Computed values

With B3LYP, we obtain for Ba2 O15 P5 Rb1 (space group Pc) a formation energy per atom of -2.6 eV atom⁻¹.
With BEEF-vdW, with its ensemble's spread, we obtain for Fe3C-type Pd3Si a formation energy per atom of -0.6 eV atom⁻¹. When it is measured, the formation enthalpy is -252.3 kJ/mol.